{"compound": "hydroxylated m-ZrO2(-111) at a bridging OH coverage of 4.5 nm⁻²", "system": "surface Zr atom (bonded to 6 O, and to O of the adsorbate; 1.8 Å below the adsorbate-free surface's top heavy atom) beside reacted H2O2 (split into HO2 (on Zr) and H (on O)), areal coverage of 0.75 per square nanometer", "method": "r2SCAN+rVV10", "remark": "other products may be lower", "shortest Zr–O bond [Å]": 2.05, "Zr-O bond length (max) [Å]": 2.20, "surface–adsorbate Zr–O bond length [Å]": 2.24}